Simulation summary

compound & system & functional & minimum B-Cl distance from the central atom to a ligand [angstrom] & maximum B-Cl distance between the central atom and its ligands [angstrom] & B-O bond length (central atom to ligand) [angstrom] & partial charge on the central B from IAO population analysis [e] & Bader partial charge on the B centre [e] \\
\hline
gaseous BCl2(OH) & - & PBE0-D3(BJ) & 1.745 & 1.761 & 1.341 & 0.37 & 2.19 \\
gaseous BCl2(OEt) & - & PBE0-D3(BJ) & 1.753 & 1.765 & 1.330 & 0.34 & 2.18 \\
gaseous BCl2(acac) & acac: acetylacetonato & PBE0-D3(BJ) & 1.812 & 1.838 & 1.490 & 0.37 & 2.21 \\